Computed values

r2SCAN run on Y5Rh2O12 (#12) finished: Y 4d partial density of states at the Fermi level per eV per Y atom = 0.035, Rh 4d partial density of states at the Fermi level per eV per Rh atom = 1.28, O 2p partial density of states at the Fermi level per eV per O atom = 0.16
r²SCAN+rVV10 run on Co3RhTe8 (#12) finished: Co 3d partial density of states at the Fermi level per eV per Co atom = 0.50, Rh 4d partial density of states at the Fermi level per eV per Rh atom = 0.29, Te 5s partial density of states at the Fermi level per eV per Te atom = 0.012, Te 5p partial density of states at the Fermi level per eV per Te atom = 0.41
r2SCAN run on CrNi2Pd6 (#69) finished: Cr 3d partial density of states at the Fermi level per eV per Cr atom = 1.24, Ni 3d partial density of states at the Fermi level per eV per Ni atom = 1.31, Pd 4d partial density of states at the Fermi level per eV per Pd atom = 0.59
r2SCAN run on Y5Si4 (#14) finished: Y 4d partial density of states at the Fermi level per eV per Y atom = 0.62, Si 3p partial density of states at the Fermi level per eV per Si atom = 0.14
r2SCAN run on Mg4Ag2In5 (#10) finished: Ag 4d partial density of states at the Fermi level per eV per Ag atom = 0.031, In 5s partial density of states at the Fermi level per eV per In atom = 0.098, In 5p partial density of states at the Fermi level per eV per In atom = 0.38
r2SCAN run on SrPt4Sb6 (#15) finished: Sr 4d partial density of states at the Fermi level per eV per Sr atom = 0.001, Pt 5d partial density of states at the Fermi level per eV per Pt atom = 0.004, Sb 5s partial density of states at the Fermi level per eV per Sb atom = 0.001, Sb 5p partial density of states at the Fermi level per eV per Sb atom = 0.011
r2SCAN run on Mn2P (#62) finished: Mn 3d partial density of states at the Fermi level per eV per Mn atom = 0.32, P 3p partial density of states at the Fermi level per eV per P atom = 0.048
r2SCAN run on SrZn2Sn2 (#139) finished: Sr 4d partial density of states at the Fermi level per eV per Sr atom = 0.21, Zn 3d partial density of states at the Fermi level per eV per Zn atom = 0.006, Sn 5s partial density of states at the Fermi level per eV per Sn atom = 0.056, Sn 5p partial density of states at the Fermi level per eV per Sn atom = 0.30